With SCAN+rVV10, we obtain for PbGeSe3 [P2/m] a DOS within ~0.4 eV of EF of 0.457 states/eV per atom.
With r²SCAN, we obtain for Au on the Cd site (AuCd) in BeCdSi2As4 [I-4] (1/4 substitution) a ΔE_sub of 0.94 eV.
With PBEsol, we obtain for the Pd3S (100) surface [Cmcm] (11.0 Å thick layer) a DOS within ~0.2 eV of EF of 0.556 states/eV per atom.
Calculations on a sheet of BiSeBr [P63mc] (4 layers) with MS2 (remark: doubtful) yield an ionization energy of 6.63 eV.
Calculations on Pb on the Sn site (PbSn) in TiNbZnSn [Pmmm] (1/8 substitution) with r²SCAN+SOC (remark: doubtful: it includes the strain energy of another functional's geometry) yield a ΔE_sub of 0.82 eV.
Calculations on a 2D form of VSn3S3Se5 [Pm] (2 monolayers) with HSE06+D3(BJ) (remark: doubtful: the cells may be in different spin or electronic states, so their differences needn't come from the stated change) yield a computed energy gap of 0.42 eV.
Calculations on the Y5Ru4Ni (101) surface [P4/mmm] (13.2 Å thick layer) with r²SCAN+rVV10 yield a WF of 3.30 eV.
With BLYP, we obtain for a (10-11)-oriented slab of Fe3SnGe (around 8 Å in thickness, indices relative to the ordered structure's axes, outermost Fe exchanged for Ru) a WF of 4.05 eV.
With RS-DDH, we obtain for BaSrMn2F12 [R-3m] a net spin moment of 0.38 μB per atom.
With SCAN+rVV10, we obtain for Mo on the Sc site (MoSc) (next to 5 As and 1 Te) in Sc4As3Te [Cmmm] (1/16 substitution) a DOS within ~0.4 eV of EF of 0.317 states/eV per atom.
Calculations on Pd3Au2Mg [Cmmm] with r²SCAN yield a volume per atom of 16.0 Å^3/atom.
With r²SCAN, we obtain for Li2SiTeSe2 [Cmc21] an electron band mass of 0.58 m₀.
With r²SCAN, we obtain for Ti2RuNiBi2 [I-42d] a volume per atom of 19.4 Å^3/atom.
Calculations on Pb substituting for In in antiperovskite Sc3InN [Pm-3m] (1 in 7) with PET-OMat-S (machine-learned potential) yield a ΔE_sub of 0.33 eV.
Calculations on HfZr3Nb [P-1] with r²SCAN yield a volume per atom of 22.0 Å^3/atom.
Calculations on Sc on the Zr site (ScZr) in Cs2Cu2ZrTe4 [C222] (1/4 substitution) with HSE06 (remark: doubtful: it includes the strain energy of another functional's geometry) yield a ΔE_sub of 0.58 eV.